Simulation summary

| Formula | Space group | Functional | Result |
|---|---|---|---|
| ZrAg<sub>2</sub>In | P4mm, #99 | MS-PBEl | electronic density of states near the Fermi level (within about 0.2 eV) 0.580 states/eV per atom; average v<sub>F</sub> 4.990 10⁵ m/s |
| BaSrGe<sub>3</sub> | Cmcm, #63 | SG4 | electronic density of states near the Fermi level (within about 0.2 eV) 0.526 states/eV per atom |